Computed values

At the DFT (PBEsol) level, Cd3Hg2S4Se (No. 160) (remark: doubtful: the gap is so narrow that the bands may be inverted) shows an effective mass of electrons of 0.04 m₀.
According to HSE06 hybrid DFT, Cs2NaRhCl6 (P-3m1) (remark: doubtful) has an effective mass of electrons of 1.65 m₀.